Computed values

formula  system  functional  remark  result
Ru(0001), with a quarter layer of O in hcp hollows (2×2)  Si atom (in a molecule with no bond to the surface; bonded to O and 3 C) of intact adsorbed SiMe3(OEt), coverage 0.99 per nm²  r²SCAN ΔSCF on r²SCAN+rVV10 geometries  not checked against measurements; the hole is probably overscreened in this small cell  core-level Si 2p3/2 binding-energy shift (relative to Si bonded to O and 3 C in gaseous SiMe3(OEt), after adding the adsorbate-free surface's work function) -0.13 eV; final-state (screening) part of the Si 2p3/2 shift (relative to Si bonded to O and 3 C in gaseous SiMe3(OEt), after adding the adsorbate-free surface's work function) -1.57 eV
hydroxylated wurtzite ZnO(0001), with 5.6 bridging OH per nm²  Si atom (in Cl5Si2; bonded to 3 Cl and Si) of reacted Si2Cl6 (split into Cl5Si2 (on O) and Cl (on Zn)), coverage 0.92 per nm²  r²SCAN ΔSCF on r²SCAN+rVV10 geometries  not checked against measurements; the slab has an unscreened polarization field; other products may be lower  Si 2p3/2 binding energy minus that of Si bonded to 3 Cl and Si in gaseous Si2Cl6 -2.67 eV; initial-state Si 2p3/2 binding energy shift with respect to Si bound to 3 Cl and another Si in gaseous Si2Cl6 -1.64 eV; relaxation contribution to the Si 2p3/2 chemical shift, referenced to silicon bonded to 3 Cl and one Si in the free Si2Cl6 molecule -1.03 eV
α-cristobalite SiO2(101) with 4.9 single silanols per nm²  Si atom (in a molecule with no bond to the surface; bonded to H, 2 O and C) of intact adsorbed SiHMe(OEt)2, coverage 0.61 per nm²  HSE06 ΔSCF on r²SCAN+rVV10 geometries  not checked against measurements  core-level Si 2p3/2 binding-energy shift (relative to Si bonded to H, 2 O and C in gaseous SiHMe(OEt)2) 0.60 eV
bare m-HfO2(-111) surface  Si atom (bonded to 3 H and Si, and to O of the surface) of intact adsorbed Si2H6, coverage 0.76 × 10¹⁴ cm⁻²  r²SCAN ΔSCF on r²SCAN+rVV10 geometries  not checked against measurements; at best metastable, as a reacted form is lower  Si 2p3/2 binding energy minus that of Si bonded to 3 H and Si in gaseous Si2H6 -0.77 eV; initial-state Si 2p3/2 binding energy shift with respect to Si bound to 3 H and another Si in gaseous Si2H6 0.82 eV; relaxation contribution to the Si 2p3/2 chemical shift, referenced to silicon bonded to 3 H and one Si in the free Si2H6 molecule -1.59 eV